{"compound": "CeHI2", "space_group": "P63/mmc, hexagonal", "method": "r2SCAN-L", "remark": "doubtful: it includes the strain energy of another functional's geometry", "formation energy [eV/atom]": -1.5}
{"compound": "Hf4ZrTiN4O6", "space_group": "Cm, monoclinic", "system": "at 6 GPa", "method": "M06-2X", "calculated lowest direct band-gap energy E_dir [eV]": 6.751, "median optical transition energy [eV]": 12.06}
{"compound": "VNbTaO6", "space_group": "P42nm", "method": "DFT-PBEsol", "remark": "not the ground state", "magnetization M [Bohr magnetons per atom]": 0.3}
{"compound": "Mg7Tl", "space_group": "P-6m2", "method": "hybrid DFT (HSE06)", "formation energy [eV/atom]": 0.0}
{"compound": "TaPtS4", "space_group": "P2/m, monoclinic", "system": "at 0.5 GPa", "method": "r2SCAN+D3(BJ)", "lattice constant a [Å]": 5.604, "unit-cell edge length b [Å]": 3.503, "unit-cell edge length c [Å]": 5.992, "theoretical density [g/cm³]": 7.119, "⟨dNN⟩ [Å]": 2.420, "shortest bond length from Pt to its first coordination sphere [Å]": 2.417}
{"compound": "Ga4AlAsSb4", "space_group": "Imm2, orthorhombic", "method": "DFT (r2SCAN)", "formation energy [eV/atom]": -0.3}
{"compound": "Pd4CuAg", "space_group": "C2/m, monoclinic", "method": "DFT (r2SCAN)", "mean density of states in a window of roughly ±0.2 eV centred on EF [states/eV per atom]": 1.139}
{"compound": "SbBTe", "space_group": "R-3m, rhombohedral", "method": "DFT (r2SCAN)", "remark": "doubtful: it includes the strain energy of another functional's geometry", "formation energy [eV/atom]": 0.6}
{"compound": "Zn4SnTe4Se", "space_group": "Cm, monoclinic", "method": "PET-OMat-S+D3(BJ) (machine-learned potential)", "remark": "without LO-TO splitting", "highest phonon wavenumber at q = 0 (without LO–TO splitting) [cm^-1]": 220}
{"compound": "IrSiP", "space_group": "Pmn21, orthorhombic", "method": "mBEEF", "mean atomic volume [Å³ per atom]": 15}
{"compound": "WCl6", "space_group": "R-3, rhombohedral", "system": "+6.75% shear strain between [1-100] and [11-20]", "method": "rev-vdW-DF2", "calculated lowest direct band-gap energy E_dir [eV]": 1.593}
{"compound": "VSn2Se6", "space_group": "P-31m, trigonal", "method": "DFT (r2SCAN)", "remark": "not the ground state; doubtful", "mean density of states in a window of roughly ±0.2 eV centred on EF [states/eV per atom]": 0.407}
{"compound": "RhAl2Cu2", "space_group": "P4/m, tetragonal", "method": "LDA (VWN)", "mean density of states in a window of roughly ±0.2 eV centred on EF [states/eV per atom]": 0.401}
{"compound": "CdSnZn2Te4", "space_group": "I-4", "method": "hybrid DFT (HSE06)", "calculated lowest direct band-gap energy E_dir [eV]": 1.767, "mh* (harmonic average over directions) [m₀]": 0.453, "median optical transition energy [eV]": 3.976}
{"compound": "CaRu2BSi2", "space_group": "P4/mmm", "method": "MVS", "calculated energy band gap [eV]": 0.0}
{"compound": "C5H4N2O2", "space_group": "P21/m, monoclinic", "system": "at 4 GPa", "method": "r2SCAN+D3(BJ)", "remark": "without LO-TO splitting", "highest phonon wavenumber at q = 0 (without LO–TO splitting) [cm^-1]": 3336}